Q: What does v2-sregTM give for the (110) facet of TiV2Mo (Fm-3m, #225) (slab thickness = 8.6 Å)?
A: The D(E) averaged from about 0.2 eV below to about 0.2 eV above E_F is 1.663 states/eV per atom.